Task: estimate the PET-MAD (a learned potential) result for beryllium diffusion via the Si²⁺–O–Si⁴⁺ bridge (across site 15, ∠Si–O–Si = 142°) in Si(001)/SiO2 interface model A.
Answer: formation energy relative to the atom in crystalline Si 0.308 eV and migration barrier 1.87 eV